Calculated properties

PBEsol ΔSCF on r²SCAN+rVV10 geometries gives a surface Al atom (bonded to 3 O, and to Cl of the adsorbate; 0.4 Å above the adsorbate-free surface's top heavy atom) beside reacted WOCl4 (split into Cl2OW (on Al and O) and 2 × Cl (on Al)) on pristine α-Al₂O₃(0001) (0.73 nm⁻² coverage) (remark: its lab check passed, but had no case like this; other products may be lower) an Al 2p3/2 core-level shift with respect to the substrate line of 0.43 eV.

PBEsol ΔSCF on r²SCAN+rVV10 geometries predicts that an Al atom (bonded to H and 2 C, and to Cl of the surface) of intact adsorbed AlHMe2 on Si(100)-(2×1), with one Cl on each dimer atom (coverage 0.85 per nm²) (remark: not checked against measurements; at best metastable, as a reacted form is lower) has a core-level Al 2p3/2 binding-energy shift (relative to Al bonded to H and 2 C in gaseous AlHMe2) of -1.84 eV.

PBEsol ΔSCF on r²SCAN+rVV10 geometries gives a surface Al atom (bonded to 3 N, and to Cl of the adsorbate; 1.7 Å below the adsorbate-free surface's top heavy atom; one of 2 alike) beside intact adsorbed TiCl4 on AlN(0001) with 3/4 ML of F (1 ML = one per top-layer Al atom) (1.00 nm⁻² coverage) (remark: its lab check passed, but had no case like this; the slab has an unscreened polarization field; the slab's own field lowers the top's lines by roughly 0.55 eV against the substrate's; a bond of the surface opens) an Al 2p3/2 core-level shift with respect to the substrate line of 0.23 eV.